First-principles data

When AgAu3Sr2 (Cm) is calculated with r2SCAN+SOC (remark: doubtful: it includes the strain energy of another functional's geometry), the formation energy per atom is -0.68 eV per atom.
We ran PBEsol on SnSi2Ge3 (C222_1) and found that its formation energy per atom is 0.05 eV per atom.
We ran SCAN+rVV10 on Sr3SiO5 (P4/ncc) (remark: doubtful: it includes the strain energy of another functional's geometry) and found that its formation energy per atom is -3.33 eV per atom.
When Al2TeSe4 (I4/m) is calculated with r2SCAN+D4 (remark: doubtful: it includes the strain energy of another functional's geometry), the formation energy per atom is -0.72 eV per atom.
When ZnNa2PH (P2_1/m) is calculated with PET-OMat-S (machine-learned potential), the formation energy per atom is -0.34 eV per atom.
We ran r²SCAN on FeAu4 (I4/mmm) and found that its formation energy per atom is 0.03 eV per atom.
When ZnAs2 (Pna21) is calculated with PET-OMat-S+D3(BJ) (machine-learned potential), the formation energy per atom is -0.05 eV per atom. Experiment gives ZnAs2 (P21/c) a formation enthalpy of -7.6 kcal/mol (298 K).
We ran HSE06 on Ga4InAsSb4 (Cm) and found that its formation energy per atom is -0.26 eV per atom.
When an ultrathin sheet of BiTe2 (C2/m) (1 ML) is calculated with r2SCAN+D3(BJ), the formation energy per atom is -0.03 eV per atom.
When AlAgSc (P-62c) is calculated with rMS-RPBEl (remark: doubtful: it includes the strain energy of another functional's geometry), the formation energy per atom is -0.43 eV per atom.
When trigonal silver fulminate (AgNCO) is calculated with LDA (remark: doubtful: it includes the strain energy of another functional's geometry), the formation energy per atom is 0.33 eV per atom.
When Ru5Rh (C2/m) is calculated with MACE-MPA-0 (machine-learned potential), the formation energy per atom is 0.00 eV per atom.
We ran OFR2 on GeSiC (I-4m2) (remark: doubtful: it includes the strain energy of another functional's geometry) and found that its formation energy per atom is 0.31 eV per atom.
We ran rVV10 on LiCN4H2O (P-1) and found that its formation energy per atom is -0.47 eV per atom.
We ran r²SCAN on HfAgGe2 (P4/nmm) and found that its formation energy per atom is -0.28 eV per atom.
When Fe2Co3Ni4 (C2/m) is calculated with SevenNet-l3i5 (machine-learned potential) (remark: doubtful: it relaxed to a cell whose proportions differ from the given one's by over 8%), the formation energy per atom is -0.06 eV per atom.
We ran MACE-MPA-0 (machine-learned potential) on Sc2Zr6Si (Immm) and found that its formation energy per atom is -0.13 eV per atom.
We ran PBEsol on clinopyroxene FeCaGe2O6 and found that its formation energy per atom is -1.89 eV per atom.
We ran PET-MAD-S 1.6 (machine-learned potential) on Sn3In (P-6m2) and found that its formation energy per atom is 0.19 eV per atom.
We ran LDA on Ge3Si (P2_1/m) (remark: doubtful: it includes the strain energy of another functional's geometry) and found that its formation energy per atom is 0.03 eV per atom.
When CdZn5Se4Te2 (P31m) is calculated with PBEsol, the formation energy per atom is -0.55 eV per atom.
We ran PET-OMat-S (machine-learned potential) on TaV2Fe3 (P4/mmm) and found that its formation energy per atom is -0.15 eV per atom.
When MnSn4Te5 (I4) is calculated with r2SCAN+rVV10 (remark: not the ground state; doubtful: it includes the strain energy of another functional's geometry), the formation energy per atom is -0.31 eV per atom.
When Y3PTe2 (P-3m1) is calculated with HSE06 (remark: doubtful: it includes the strain energy of another functional's geometry), the formation energy per atom is -1.70 eV per atom.